Crystal; Space group; Case; Method; Remark; Result; observed
Y₃SiN₂; P6₃/mmc; (213̄0) face; GGA-PBEsol; -; E_surf 1.28 J m-2; -
Ag₂PbHgTe₃S; Cm; (010) face; r2SCAN+rVV10; -; E_surf 0.31 J m-2; -
Pt₂Te; P6₃/mmc; -; r²SCAN; -; "pressure derivative of the highest zone-centre vibrational frequency 2.65 cm⁻¹ per GPa; mode Grüneisen parameter γi for the highest zone-centre optical mode 2.60; pressure derivative of the highest Raman-active phonon frequency 2.65 cm⁻¹ per GPa; minimum Grüneisen parameter of zone-center modes above 50 cm⁻¹ 2.00; bulk modulus under hydrostatic pressure 162 GPa; maximum phonon frequency ω_max at the Gamma point (no NAC) 165 cm^-1"; -
Sr2GeO4; I4/mmm; no spin; r²SCAN; -; calculated bandgap 3.54 eV; -
TiTa3Co2; Fmm2; -; r²SCAN; -; "G 59 GPa; Young modulus 163 GPa"; -
Na₃₂Mn₇TaO₃₂; P1; -; r2SCAN+U; -; "calculated density 3.10 g cm⁻³; energy above the convex hull of competing phases 37 meV atom⁻¹"; -
Hg₂BeTe₃; Cc; -; r²SCAN; -; average volume per atom 30.4 Å^3/atom; -
TiOF; P42/m; -; r²SCAN; the magnetic order is undecided; magnetic moment per atom 0.33 Bohr magnetons per atom; -
NpRh₃Zn₂; P3̄m1; -; r²SCAN; -; average vacancy-set energy 1.07 eV; -
TlCu₂TaS₄; Ama2; -; HSE; -; "calculated minimum direct band gap 2.78 eV; calculated SOC-corrected band gap 2.46 eV"; -
AuSb₄Te₇; P3̄m1; -; r2SCAN+rVV10; -; "calculated density 7.05 g cm⁻³; energy above the convex hull of competing phases 22 meV atom⁻¹; cohesive energy of the solid 2.81 eV/atom; electronic density of states at the Fermi level N(EF) 0.29 per eV per atom"; -
AgTe₅; Cmcm; -; r2SCAN+rVV10; -; "calculated density 7.00 g cm⁻³; energy above the convex hull of competing phases 21 meV atom⁻¹; cohesive energy of the solid 2.59 eV/atom; electronic density of states at the Fermi level N(EF) 0.53 per eV per atom"; -
spinel cobalt rhodite; -; species: O2; r²SCAN; -; "reaction energy for O₂ evolution 2.98 eV per molecule; mass loss as O₂ in the first decomposition step 13.0 %"; -
RbNaO; P4/nmm; -; HSE; -; calculated bandgap 3.81 eV; -
clinopyroxene MgFeSi2O6; C2/c; -; r²SCAN; -; average volume per atom 10.2 Å^3/atom; -
ZnWO4; P2/c; -; r²SCAN; -; "calculated density 7.91 g cm⁻³; energy above the convex hull of competing phases -54 meV atom⁻¹; cohesive energy of the solid 5.61 eV/atom"; density = 7.872 g/cm³ (wolframite, 298 K, X-ray diffraction)
Sr₃MgZn₇; Cmcm; -; r²SCAN; -; average volume per atom 24.9 Å^3/atom; -
Fe₆Ge₂Si; P6̄2m; -; r²SCAN; -; average vacancy-set energy 0.88 eV; -
SrGd2O4; Pnma; (001) surface; r²SCAN; -; ΔE_ads(NH₃) at a metal/metalloid cation site -0.88 eV; -
orthorhombic calcium titanate; -; -; HSE; -; calculated minimum direct band gap 3.92 eV; smallest direct gap = 3.5 eV (orthorhombic perovskite, Gamma-Gamma, approximate)
KRu₂Sb₂; I4/mmm; -; r2SCAN+rVV10; -; magnetic moment per atom 0.00 Bohr magnetons per atom; -
Ba2Y2O5; C2/m; -; a fit to the RPA's screening (on r2SCAN's bands); -; range-separation parameter 1.36 Å⁻¹; -
CdIn₄Sb₄S; R3m; -; r2SCAN+rVV10; -; enthalpy of formation -0.28 eV/atom; -
alpha-Ga2O3; R-3c; -; the study of doping limits (r2SCAN, against HSE06's band edges); -; "E_CBM − E_pin for n-type doping -0.34 eV; Fermi-level limit for hole doping, measured upward from the top of the valence band 1.11 eV"; -